{"formula": "CdTeSe2", "sg": "P21", "case": "no spin", "xc": "HSE06+D3", "calculated direct gap E_g^dir [eV]": 1.56, "crystallographic density D_x [g/cc]": 5.48}
{"formula": "CdTl₂GePo₄", "sg": "I4̄2m", "xc": "hybrid DFT (HSE06)", "calculated direct gap E_g^dir [eV]": 0.32, "calculated energy gap including spin-orbit interaction [eV]": 0.00}
{"formula": "Ra3Si6O9N4", "sg": "P3", "xc": "hybrid DFT (HSE06)", "calculated direct gap E_g^dir [eV]": 5.91, "calculated energy gap including spin-orbit interaction [eV]": 5.65}
{"formula": "RbK₂TbV₂O₈", "sg": "P3̄m1", "xc": "hybrid DFT (HSE06)", "remark": "4f levels left out", "calculated direct gap E_g^dir [eV]": 5.09}
{"formula": "Sc2OSe2", "sg": "C2/m", "xc": "hybrid DFT (HSE06)", "calculated direct gap E_g^dir [eV]": 2.47}
{"formula": "Sr₂Al₂O₅", "sg": "Pbca", "xc": "hybrid DFT (HSE06)", "calculated direct gap E_g^dir [eV]": 5.92, "calculated energy gap including spin-orbit interaction [eV]": 5.92, "crystallographic density D_x [g/cc]": 4.17, "ΔE vs. competing phases [meV/atom]": 26}
{"formula": "Sc₄In₂O₉", "sg": "P3̄c1", "xc": "r²SCANh", "calculated direct gap E_g^dir [eV]": 5.33, "crystallographic density D_x [g/cc]": 5.12, "ΔE vs. competing phases [meV/atom]": 43}
{"formula": "columbite MnNb₂O₆", "xc": "hybrid DFT (HSE06)", "calculated direct gap E_g^dir [eV]": 3.46}
{"formula": "Zn₅SeS₄", "sg": "I4̄m2", "xc": "r²SCANh", "calculated direct gap E_g^dir [eV]": 3.07, "calculated energy gap including spin-orbit interaction [eV]": 3.00, "crystallographic density D_x [g/cc]": 4.39, "ΔE vs. competing phases [meV/atom]": 6}
{"formula": "kesterite-type Cu₂ZnSiS₄", "experiment": "Cu2ZnSiS4 (wurtz-stannite, Pmn21): smallest direct gap = 3.48 eV (single crystal, E parallel to c, extrapolated to 0 K, piezoreflectance); Cu2ZnSiS4 (β, orthorhombic): density = 3.981 g/cm³ (180 K, X-ray density)", "xc": "HSE06+D3", "calculated direct gap E_g^dir [eV]": 3.19, "crystallographic density D_x [g/cc]": 4.12, "ΔE vs. competing phases [meV/atom]": -25}
{"formula": "MgSb4Te7", "sg": "P-3m1", "xc": "hybrid DFT (HSE06)", "calculated direct gap E_g^dir [eV]": 0.57}
{"formula": "BaDy2O4", "sg": "Pnma", "xc": "PBE0", "remark": "4f levels left out", "calculated direct gap E_g^dir [eV]": 5.51}